[PBE0-D3(BJ)] gaseous [Mo(OMe)4]2 (remark: a ground state's spin is unsure): d_min(Mo-O), central atom to ligand = 1.877 Å, maximum centre–ligand Mo–O bond distance = 2.190 Å, IAO atomic charge at the Mo center = 1.57 e, q_Bader(Mo), central atom = 2.29 e, interatomic distance between the two central atoms = 3.245 Å
[ωB97X-D3(BJ)] gaseous MoO(acac)⁻, singlet, anion of: (acetylacetonato)oxomolybdenum: center-to-ligand d_min(Mo–O) = 1.688 Å, maximum Mo–O distance (central atom to ligand) = 1.950 Å, narrowest O–Mo–O angle = 98 deg, maximum O–Mo–O valence angle = 131 deg